DFT results

gaseous RhF(CO)2, name: dicarbonylfluororhodium by ωB97M-V//ωB97X-D3(BJ) => root-mean-square radius of the excess electron's orbital at the optimized anion geometry 1.8 Å
gaseous IrCp(CO)(PF3), name: carbonyl(cyclopentadienyl)(trifluorophosphine)iridium by ωB97M-V//ωB97X-D3(BJ) => root-mean-square radius of the excess electron's orbital at the optimized anion geometry 2.2 Å
gaseous Mo(CO)3(CNMe), name: tricarbonyl(methyl isocyanide)molybdenum by ωB97M-V//ωB97X-D3(BJ) => root-mean-square radius of the excess electron's orbital at the optimized anion geometry 2.4 Å
gaseous AlMe2(OiPr), name: isopropoxodimethylaluminium (DMAI) by ωB97M-V//ωB97X-D3(BJ) (remark: the ion is at best metastable) => root-mean-square radius of the excess electron's orbital at the optimized anion geometry 2.6 Å
gaseous Co(SiH3)(CO)4, name: tetracarbonyl(silyl)cobalt by ωB97M-V//ωB97X-D3(BJ) => root-mean-square radius of the excess electron's orbital at the optimized anion geometry 2.2 Å
gaseous AlMe2(SMe), name: (methanethiolato)dimethylaluminium by ωB97M-V//ωB97X-D3(BJ) => root-mean-square radius of the excess electron's orbital at the optimized anion geometry 2.5 Å
gaseous RhH(PF3)4, name: hydridotetrakis(trifluorophosphine)rhodium by ωB97M-V//ωB97X-D3(BJ) => root-mean-square radius of the excess electron's orbital at the optimized anion geometry 2.2 Å
gaseous SiCl4(PMe3), name: tetrachloro(trimethylphosphine)silicon by ωB97M-V//ωB97X-D3(BJ) => root-mean-square radius of the excess electron's orbital at the optimized anion geometry 2.3 Å